monoclinic ScAl7N8 (Cm), Mn interstitial, ordered phase of the alloy
functional: r²SCAN
remark: a lower state may be missing
on-site magnetic moment of Mn in the +3 charge state, integrated over the PAW sphere: 1.78 μB
on-site magnetic moment of Mn in the +2 charge state, integrated over the PAW sphere: 0.94 μB
on-site magnetic moment of Mn in the -1 charge state, integrated over the PAW sphere: 2.50 μB